{"compound": "gas-phase dissociative ionization e⁻ + PCl2(NEt2) → PCl2⁺ + NEt2 + 2 e⁻", "method": "r2SCAN-D4//ωB97X-D3(BJ)", "remark": "not checked against measurements", "thermodynamic energy threshold E_thr at 0 K [eV]": 11.45}
{"compound": "wurtzite Al0.75Sc0.25N with Ca on 4.17% of the cation sites and Zr on 4.17% of the cation sites", "system": "stress-free, one quasi-random Al32Sc12Zr2Ca2N48 cell, single domain", "method": "LDA", "remark": "the same calculation in r2SCAN+rVV10 missed its lab check", "piezoelectric coefficient d33 [pm/V]": 24.6, "piezoelectric coefficient d31 [pm/V]": -9.2, "piezoelectric coefficient d15 [pm/V]": -3.4, "effective piezoelectric coefficient d33,f of a clamped film along c [pm/V]": 12.51}
{"compound": "interstitial O in a stack with an a-Al2O3 dielectric, TaN(001) top and bottom electrodes and 4.8 extra O per nm²", "system": "3.3 Å inside the electrode from interface 1, 8.0×10¹³ per cm²", "method": "HSE06", "remark": "one site in one model; only its sign was checked against measurements", "electron barrier shift (positive for an increase in effective work function) [eV]": -0.01}
{"compound": "Ru (ruthenium metal)", "space_group": "Fm-3m", "system": "cleavage fracture on (110) planes, cut between atomic planes 1.34 Å apart", "method": "RPBE on rescaled r2SCAN geometries", "remark": "not checked against measurements", "relaxed work of separation W_sep in the 1×1 surface cell (both surfaces combined) [J m-2]": 5.13, "rigid decohesion energy (sum over both surfaces, no relaxation) [J m-2]": 5.58, "rigid-block cohesive strength estimated at the separation of maximum traction in r2SCAN [GPa]": 34.0}